RPBE//rev-vdW-DF2 run on CH3CH(ads) → CH3C(ads) + H(ads) on the Ru(0001) surface finished: activation barrier from the adsorbed reactant = 0.03 eV
RPBE//rev-vdW-DF2 run on Rh(CH2CHCH2)3(a) → Rh(CH2CHCH2)2(a) + CH2CHCH2(a) on the rhodium (211) surface (remark: it probably has a faster way to split; DFT didn't follow the whole path) finished: activation barrier from the adsorbed reactant = 0.31 eV, energy of the transition state relative to the gas-phase reactant = -1.38 eV